First-principles data

Q: What does PBEsol on HSE06 geometries give for Ru on Zr's site in monoclinic ZrO2 in P21/c (charge +1, spin 3/2, about C1 symmetry, nucleus: Zr with 7 O at 2.04 to 2.25 Å, 3.2 Å from the atom with the most spin) (remark: hardly checked against measurements for such a metal; the isotropic part is numerically unsure by about 3 MHz; the isotropic part lacks core polarization)?
A: The isotropic component of the ⁹¹Zr hyperfine tensor is -8.09 MHz.

Q: What does HSE06 give for the nitrogen–hydrogen complex (N(O)–H(i)) in alpha-quartz germania (in its lowest form at each charge) (remark: the supercell may bias an open shell's anisotropy; not checked against measurements)?
A: The lowest diagonal component of the elastic dipole tensor in its principal axes, for charge state +1 and a Fermi level at the valence band edge (positive if it swells the crystal) is -1.6 eV, the P_2 (principal elastic dipole components ordered P_1 ≤ P_2 ≤ P_3, positive = expansive), q = +1, E_F = E_VBM is 1.1 eV and the P_max(q = +1, E_F = E_VBM), largest eigenvalue of the elastic dipole tensor (positive = expansion) is 2.2 eV.